Task: estimate the DFT (PBEsol) result for Ba2CoSe2O6Cl2 (space group Pnnm) (-1% uniaxial strain along [010]).
Answer: distance from Co to its farthest first-shell neighbor 2.034 Å and average lateral strain 0.333 %

Q: What does DFT-LDA give for CuCo₂GaO₄ (space group C2/m) (+2.4% biaxial strain in the (100) plane)?
A: The distance from Co to its farthest first-shell neighbor is 1.904 Å and the strain along the (100) plane normal is -1.571 %.

Q: What does DFT (PBE) give for Ce2CoAgIn (space group Pmc21) (-2% biaxial strain in the (100) plane)?
A: The distance from Co to its farthest first-shell neighbor is 2.809 Å and the strain along the (100) plane normal is 2.453 %.

Q: What does DFT (PBE) give for Co₂RuO₄ (space group Imma) (-2% uniaxial strain along [010])?
A: The distance from Co to its farthest first-shell neighbor is 1.951 Å and the average lateral strain is 0.637 %.

Q: What does DFT (PBEsol) give for Co₇Cu₃ (space group Amm2)?
A: The distance from Co to its farthest first-shell neighbor is 2.560 Å.

Task: estimate the DFT (PBEsol) result for Ru2CoCu (space group Pmmm) (+3% biaxial strain in the (001) plane) (remark: doubtful).
Answer: distance from Co to its farthest first-shell neighbor 2.642 Å and strain along the (001) plane normal -3.011 %

Task: estimate the DFT (PBEsol) result for CCoTS (space group Fmm2) (+1% uniaxial strain along [001]).
Answer: distance from Co to its farthest first-shell neighbor 2.213 Å and average lateral strain -0.376 %

Task: estimate the DFT-LDA result for CoNiSi4 (space group C2/m) (+3% biaxial strain in the (001) plane).
Answer: distance from Co to its farthest first-shell neighbor 2.336 Å and strain along the (001) plane normal -2.726 %

Task: estimate the DFT (PBE) result for Mn₃Fe₉Co₄ (space group Pmmm).
Answer: distance from Co to its farthest first-shell neighbor 2.461 Å

Q: What does DFT (PBEsol) give for WMoRu₂Co₄ (space group Amm2) (+1% biaxial strain in the (001) plane)?
A: The distance from Co to its farthest first-shell neighbor is 2.665 Å and the strain along the (001) plane normal is -0.684 %.

Task: estimate the DFT (PBEsol) result for Co₅Pd (space group Amm2) (+1.5% biaxial strain in the (001) plane).
Answer: distance from Co to its farthest first-shell neighbor 2.634 Å and strain along the (001) plane normal -1.154 %

Task: estimate the DFT (PBEsol) result for FeCoPtNi (space group Pm) (-2.25% uniaxial strain along [100]).
Answer: distance from Co to its farthest first-shell neighbor 2.951 Å

Q: What does DFT (PBE) give for TiMoCoAl (space group Pmmm) (-1.5% biaxial strain in the (010) plane)?
A: The distance from Co to its farthest first-shell neighbor is 3.157 Å and the strain along the (010) plane normal is 1.398 %.

Task: estimate the DFT (PBEsol) result for CoAg₂Cu (space group Pmm2) (at 6 GPa).
Answer: distance from Co to its farthest first-shell neighbor 2.748 Å and volume change -3.703 %

Task: estimate the DFT (PBE) result for NbMoRuCo (space group Pmmm) (+1.2% biaxial strain in the (001) plane).
Answer: distance from Co to its farthest first-shell neighbor 2.779 Å and strain along the (001) plane normal -1.734 %

Q: What does DFT (PBE) give for FeCo₂Pt (space group Cm) (-0.75% uniaxial strain along [001])?
A: The distance from Co to its farthest first-shell neighbor is 2.740 Å and the average lateral strain is 0.205 %.